{"formula": "SrHfTe6", "case": "2D sheet", "xc": "DFT (PBEsol)", "remark": "doubtful", "workfunction [eV]": 4.3}